{"compound": "H adatom on the Mo(110) surface with an initial N(CH3)2 areal density of 4.5 nm⁻²", "system": "supercell area of 1.12 nm²", "method": "r2SCAN+rVV10//rev-vdW-DF2", "remark": "the same calculation in rev-vdW-DF2 missed its lab check on clean surfaces", "formation energy (against H2(g)) [eV]": -0.83, "change in adsorption energy from the clean surface (positive if weaker) [eV]": -0.02}
{"compound": "HF on unpassivated GaN(10-10)", "system": "coverage 1.01 per nm², reacted: split into F (on Ga) and H (on N), 1 F-H bond opened", "method": "r2SCAN+rVV10", "remark": "not checked against measurements", "reactive adsorption energy from the gas (negative if exothermic) [eV]": -2.81}
{"compound": "low-density a-InGaZnO4 (ρ = 4.75 g/cm³)", "system": "Ga atom (bonded to 4 O; 2.30 Å from the defect) at interstitial H (charge -1; as a hydroxyl; nearest metals Ga at 2.3 Å, Zn at 2.5 Å, Ga at 2.7 Å, Ga at 2.8 Å and Zn at 3.0 Å)", "method": "r²SCAN", "remark": "such values missed their lab check; a learned potential made the glass; it may ionize in a larger cell; metals trap two of the electrons, and in HSE06 such forms are almost never as stable as charge +1; includes a lasting rearrangement of the glass", "quadrupole coupling C_Q of ⁷¹Ga [MHz]": -14.1, "field-gradient asymmetry η": 0.14}
{"compound": "amorphous SiO2 with 4.1 OH/nm²", "system": "reaction [C2H3O2]* + Mo(C6H6)2 → [C2H3O2]Mo(C6H6)* + C6H6 at a full inhibitor layer of acetic acid (bound by AcOH + OH* → C2H3O2* + H2O; 3.4 per nm²), supercell area 1.45 nm², p_gas = 10 Pa", "method": "transition-state theory on optB88-vdW//r2SCAN+rVV10", "remark": "not checked against measurements; from a constrained structure, not a true saddle; one patch of a glass that a learned potential made; the slab has a lower form; with estimated vibrations", "Arrhenius activation energy of the reaction from the adsorbed state (250 °C) [eV]": 1.79, "log10 of the rate constant of the reaction from the adsorbed state in s⁻¹ (250 °C)": -5.2}
{"compound": "dangling bond on a Ga atom back-bonded to two As and one O, near the interface between Al2O3 and GaAs(001) terminated by Ga", "system": "0.8 Å into the GaAs from interface 1, the upper cation-terminated (001) face of GaAs against Al2O3, total charge 0, reaction: Ga• + HF → Ga-F + H", "method": "HSE06", "remark": "one path at one site in one model; the released atom ends up bonded, not free; an end point may not be fully relaxed; not checked against measurements", "forward barrier [eV]": 0.05, "reverse barrier [eV]": 1.00, "reaction energy (final less initial state) [eV]": -0.95}
{"compound": "adsorbate-free amorphous HfO2", "system": "1.20 nm² supercell", "method": "r2SCAN+rVV10", "remark": "one patch of a glass that a learned potential made", "highest occupied level of the slab's upper half (relative to vacuum) [eV]": -7.07, "lowest unoccupied level of the slab's upper half (relative to vacuum) [eV]": -2.80}
{"compound": "reaction RhCp(CO)2* → RhCp(CO)* + CO* on Rh(111) precovered with 1.9 (Cp) per nm²", "system": "supercell area of 1.57 nm²", "method": "optB88-vdW//rev-vdW-DF2", "remark": "the same calculation in rev-vdW-DF2 missed its lab check on clean surfaces' barriers", "activation barrier from the adsorbed reactant [eV]": 0.10, "energy of the transition state relative to the gas-phase reactant [eV]": -3.13, "energy of the transition state less that on the clean surface, both relative to the gas [eV]": -0.01}
{"compound": "HfIr3", "space_group": "Pm-3m", "system": "averaged over orientations, single crystal with fully diffuse surfaces", "method": "RPBE + a Boltzmann size-effect model", "remark": "not checked against measurements; its bulk resistivity comes from a calculation that missed its lab check", "thin-film resistivity at 295 K (5 nm thick) [μΩ cm]": 21.1, "thin-film resistivity at 295 K (10 nm thick) [μΩ cm]": 16.9, "thin-film resistivity at 295 K (20 nm thick) [μΩ cm]": 14.7, "thin-film resistivity at 295 K (50 nm thick) [μΩ cm]": 13.3}
{"compound": "the Σ3 (774)/(558)[1-10] asymmetric tilt grain boundary in bcc Nb", "method": "PBEsol", "remark": "not checked against measurements; the work of separation may be too high; may not be converged; may depend on the cell's size", "work of separation [J/m²]": 3.98}
{"compound": "gas-phase protolysis MoO2Br2 + HN(CH3)2 → MoO2(N(CH3)2)Br + HBr", "method": "transition-state theory with Eckart tunneling on CCSD(T)//ωB97X-D3(BJ)", "remark": "the same calculation in ωB97M-V missed its lab check on rates; its basis overbinds saddles with such heavy atoms, so the barrier is probably too low", "log10 of the rate constant in cm³ molecule⁻¹ s⁻¹ (100 °C, high-pressure limit)": -19.6, "log10 of the rate constant in cm³ molecule⁻¹ s⁻¹ (200 °C, high-pressure limit)": -18.6, "log10 of the rate constant in cm³ molecule⁻¹ s⁻¹ (300 °C, high-pressure limit)": -17.8, "log10 of the rate constant in cm³ molecule⁻¹ s⁻¹ (400 °C, high-pressure limit)": -17.3}
{"compound": "clean copper (111) surface", "system": "ordered monolayer of the phosphonic acid C2H7O3P (R-PO(OH)2 → RPO3H* + ½ H2, R = ethyl), Γ = 5.21 molecules nm⁻², 2/cell", "method": "BEEF-vdW on rev-vdW-DF2 geometries", "remark": "this kind of calculation missed its lab check; such changes were mostly too negative", "change in work function on coating [eV]": -1.06}
{"compound": "gaseous CoHCl", "system": "name: chlorohydridocobalt", "method": "ωB97M-V//ωB97X-D3(BJ)", "Co 3d share of the extra electron's orbital in the relaxed anion [%]": 65, "Co 4s share of the extra electron's orbital in the relaxed anion [%]": 33, "root-mean-square radius of the extra electron's orbital in the relaxed anion [Å]": 1.3}
{"compound": "amorphous In-Ga-Zn-O (In:Ga:Zn = 3:1:1)", "system": "Zn atom (bonded to 5 O; 3.90 Å from the defect) at an O vacancy holding one H (charge -1; as H on metal; the missing O was bonded to 3 In; nearest metals In at 1.8 Å, In at 2.0 Å, In at 2.5 Å, Zn at 2.6 Å and In at 3.6 Å)", "method": "r²SCAN", "remark": "such values missed their lab check; a learned potential made the glass; metals trap two of the electrons, and in HSE06 such forms are almost never as stable as charge +1", "quadrupole coupling C_Q of ⁶⁷Zn [MHz]": 27.5, "field-gradient asymmetry η": 0.75}
{"compound": "amorphous In-Ga-Zn-O (In:Ga:Zn = 1:3:2)", "system": "Ga atom (neighbours O at 1.89, 1.97, 1.97 and 2.06 Å; H at 1.64 Å; nearest metal Ga at 3.02 Å; 1.64 Å from the defect) at interstitial H (charge -1; as H on metal; nearest metals Ga at 1.6 Å, Zn at 1.8 Å, Ga at 3.0 Å, Ga at 3.3 Å and Zn at 3.4 Å)", "method": "HSE06 ΔSCF on r2SCAN geometries", "remark": "not checked against measurements; a learned potential made the glass; usually not the lowest form at this charge; without the cell's charged background, about 0.2 eV higher per unit of positive charge", "core-level Ga 2p binding-energy shift (relative to its element's mean in the defect-free film) [eV]": -0.23}
{"compound": "bare Ru(0001)", "system": "reaction Ru(EtCp)2 → C14H17Ru* + H* (by C-H scission; Ru(EtCp)2 = bis(ethylcyclopentadienyl)ruthenium) at a full inhibitor layer of methanethiol (bound by MeSH → CH3S* + ½ H2; 6.3 per nm²), 1.57 nm² cell, gas at 10 Pa", "method": "transition-state theory on optB88-vdW//r2SCAN+rVV10", "remark": "not checked against measurements; a spectator ligand has slipped on or left its metal; the inhibitors move aside, over an unknown barrier; with estimated vibrations", "Arrhenius activation energy of the reaction from the adsorbed state (250 °C) [eV]": 3.27, "log10 of the rate constant of the reaction from the adsorbed state in s⁻¹ (250 °C)": -18.7, "log10 of the reverse rate constant in s⁻¹ (250 °C)": 11.2, "log10 of the reaction probability per collision (250 °C)": -31.5}
{"compound": "rutile TiO2 with 2 Ti replaced by Al and 1 oxygen vacancy in a supercell of 16 formula units", "system": "energetically most favorable arrangement found, stress-free monoclinic cell (Cm), referred to ideal rutile axes with a ≤ b", "method": "PBEsol", "remark": "not checked against measurements; functionals disagree on whether it's polar; the cell is polar, so this may be a frozen ferroelectric's response; undoped rutile TiO2 comes out much too soft; includes local shifts around the defects", "ionic polarization from formal charges [μC/cm²]": 10.4}
{"compound": "amorphous Ga2O3", "system": "Ga atom (bonded to 5 O; 3.70 Å from the defect) at an O vacancy holding one H (charge +1; as H on metal; the missing O was bonded to 3 Ga; nearest metals Ga at 1.7 Å, Ga at 2.0 Å, Ga at 2.0 Å, Ga at 2.9 Å and Ga at 3.1 Å)", "method": "r²SCAN", "remark": "not checked against measurements; a learned potential made the glass; without the cell's charged background, about 0.2 eV higher per unit of positive charge; with the core hole its sign may differ", "initial-state Ga 1s binding-energy shift (relative to its element's mean in the defect-free film) [eV]": 0.14, "initial-state Ga 1s binding-energy shift (relative to the same atom without the defect) [eV]": 0.01}
{"compound": "tetragonal Os2P2Sr", "space_group": "No. 139", "system": "structure optimized with r2SCAN", "method": "PBEsol", "product ρλ of resistivity and mean free path (constant mean free path, along a) [×10⁻¹⁶ Ω m²]": 18.8, "product ρλ of resistivity and mean free path (constant mean free path, along c) [×10⁻¹⁶ Ω m²]": 23.8, "product ρλ of resistivity and mean free path (constant mean free path, from the conductivity's mean over directions) [×10⁻¹⁶ Ω m²]": 20.2}
{"compound": "the aqueous cleavage of the In-P bond of In(OH)2(H2O)-PH2 (a cluster model of InP) by HF", "system": "3 further explicit waters, etchant at 1 mol/L, an alternative to the lowest path found, a path on which the metal first binds the new group", "method": "ωB97M-V/SMD//B3LYP-D4", "remark": "this method missed its lab check; the metal has fewer neighbors than in many solids, so may react far more easily than its film; the metal may hold too few waters; ωB97M-V's barriers on metals are below measured ones", "Gibbs energy barrier at 25 °C (largest rise from the reactants or any minimum reached first) [kJ/mol]": 95.1}
{"compound": "a free-standing (01-12) film of 8 cation layers cut from α (corundum, R-3c) Al2O3", "system": "indexed on a 4.8 × 4.8 × 13.0 Å cell, at -2% biaxial strain, bare", "method": "r2SCAN+rVV10", "remark": "not checked against measurements", "spacing between cation layers 1 and 2 (counted from the surface, mean of both faces) [Å]": 1.327, "spacing between cation layers 2 and 3 (counted from the surface, mean of both faces) [Å]": 2.112, "spacing between cation layers 3 and 4 (counted from the surface, mean of both faces) [Å]": 1.457, "spacing between cation layers 4 and 5 (counted from the surface, mean of both faces) [Å]": 2.059}
{"compound": "SrTiO3/CaHfO3 superlattice (perovskite structure, (111) orientation)", "system": "2 and 2 cation planes in turn, stress-free, space group R3", "method": "DD-PBE0 on r2SCAN+rVV10 geometries", "remark": "not checked against measurements", "calculated band gap [eV]": 4.9}
{"compound": "AlN(0001) with NH2 on three of every four top Al atoms and NH3 on the fourth, with adsorbed F2", "system": "coverage 1.00 per nm², reacted: split into HF (with H from the surface, unbound) and F (on Al), 1 F-F bond opened", "method": "RPBE-D3//r2SCAN+rVV10", "remark": "not checked against measurements; the slab has an unscreened polarization field", "reactive adsorption energy from the gas (negative if exothermic) [eV]": -5.03}
{"compound": "5-atom Sn cluster on the clean buckled-dimer Si(100)-p(2×2) surface", "system": "lowest-energy structure found, unreacted with the surface", "method": "PBEsol", "remark": "the same calculation in r2SCAN+rVV10 missed its lab check; the flat form isn't level", "energy to split into adsorbed clusters of 3 and 2 atoms [eV]": 0.56}
{"compound": "dissociation of adsorbed cyclo[CH(SiH2)CHCHCHCH] into cyclo[CH(SiH)CHCHCHCH]* and H* on Ni/Si-terminated NiSi(111)", "method": "harmonic transition-state theory on optB88-vdW//rev-vdW-DF2", "remark": "the same calculation in rev-vdW-DF2 missed its lab check on barriers; the surface itself rearranges; a lower path, on which other bonds change too, may exist", "log10 of the forward rate constant in s⁻¹ (200 °C)": 7.4, "log10 of the forward rate constant in s⁻¹ (300 °C)": 8.3, "log10 of the forward rate constant in s⁻¹ (400 °C)": 9.0, "log10 of the backward rate constant in s⁻¹ (300 °C, per site at unit coverages)": 6.0}
{"compound": "gas-phase reaction MoF4 + H2 → MoHF3 + HF", "method": "PBE0-D3(BJ)", "magnitude of the transition state's imaginary frequency [cm-1]": 853, "H-H distance in the transition state (breaking bond) [Å]": 0.925, "Mo-F distance in the transition state (breaking bond) [Å]": 2.063, "F-H distance in the transition state (forming bond) [Å]": 1.336, "Mo-H distance in the transition state (forming bond) [Å]": 1.850}
{"compound": "amorphous In-Ga-Zn-O (In:Ga:Zn = 2:1:2)", "system": "In atom (bonded to 5 O; 3.82 Å from the defect) at interstitial H (charge -1; as a hydroxyl; nearest metals Zn at 2.4 Å, Ga at 2.5 Å, Ga at 2.6 Å, In at 2.8 Å and Ga at 2.8 Å)", "method": "LAK on r2SCAN geometries", "remark": "such values missed their lab check, which had only other elements; a learned potential made the glass; the structure isn't a minimum in HSE06; it may ionize in a larger cell; metals trap two of the electrons, and in HSE06 such forms are almost never as stable as charge +1; includes a lasting rearrangement of the glass", "quadrupole coupling C_Q of ¹¹⁵In [MHz]": 103}
{"compound": "the reaction CHNH2* → CHNH* + H* on Ni-terminated δ-Ni2Si(100) (axes b < a < c)", "method": "RPBE//rev-vdW-DF2", "remark": "not checked against measurements", "reaction energy (each species adsorbed separately) [eV]": -0.18}
{"compound": "aqueous conversion of [Sr(C2H6O7P2)(H2O)5] (dodecahedral, singlet, ligand bound by 1 alcohol OH and 2 phosphoryl O, protonated at coordinated alcohol O and phosphoryl O ×2) to [Sr(C2H6O7P2)(H2O)6] (capped square antiprismatic, singlet, ligand bound by 1 alcohol OH, 1 phosphoryl O and 1 phosphoryl OH, protonated at coordinated alcohol O, coordinated phosphoryl O and phosphoryl O)", "system": "balanced by liquid water; ligand, in any protonation state: 1-hydroxyethane-1,1-diphosphonate", "method": "ωB97M-V/SMD//B3LYP-D4 with 12 explicit outer waters and a learned potential's vibrations", "remark": "not checked against measurements; unsure by about 10 kJ/mol", "standard Gibbs energy change at 25 °C [kJ/mol]": 32.0}
{"compound": "amorphous In-Ga-Zn oxide (In:Ga:Zn = 10:1:1)", "system": "O atom (of a hydroxyl; neighbours In at 2.12 Å (which has 6 O), In at 2.20 Å (5 O); H at 0.968 Å; 0.97 Å from the defect) at an O vacancy holding two H (charge +2; as one H on metal and a hydroxyl; the missing O was bonded to 3 In; nearest metals In at 1.8 Å, In at 2.3 Å, In at 2.3 Å, In at 3.2 Å and In at 3.6 Å)", "method": "LAK on r2SCAN geometries", "remark": "such values missed their lab check; a learned potential made the glass", "quadrupole coupling C_Q of ¹⁷O [MHz]": -7.06, "field-gradient asymmetry η": 0.57}
{"compound": "bare TiN(100) surface relative to an amorphous Si3N4 surface with NH2 and NH densities of 4.3 and 4.3 nm⁻²", "system": "initial uptake of RuO4 after the inhibitor 1,3-dimethylimidazol-2-ylidene (100 Pa; a layer with a one-molecule gap in each cell wherever it stays), partial pressure of the precursor: 10 Pa", "method": "transition-state theory on optB88-vdW//r2SCAN+rVV10 (no better than guessing on published processes)", "remark": "r2SCAN+rVV10 missed its lab check on sticking probabilities; first steps on ideal surfaces, not a film's selectivity; one patch of a glass that a learned potential made; the slab has a lower form; this approach missed its lab check on selectivity; uptake on TiN(100) may be too high", "log10 of the uptake rate on TiN(100) over that on Si3N4 (150 °C)": 7.9, "log10 of the uptake rate on TiN(100) over that on Si3N4 (250 °C)": 7.3}
{"compound": "orthorhombic Pca2_1 HfO2 with Al and Ti on 12.5% and 6.25% of the cation sites and compensating V_O on 3.12% of the O sites", "system": "at zero stress, single quasirandom Hf26Al4Ti2O62 supercell without domain walls, tensor axes: 1 long axis, 3 along P (P = 0 in fluorite)", "method": "PBEsol", "remark": "not checked against measurements; the polar phase is strongly distorted", "piezoelectric constant d33,f of a clamped film (along c) [pm/V]": -6.96}
{"compound": "cubic platinum", "space_group": "No. 225", "system": "freestanding (110) thin film (t = 1.11 nm), 8 monolayers", "method": "RPBE on rescaled PBEsol geometries", "remark": "this method missed its lab check on elements' work functions", "work function [eV]": 5.11}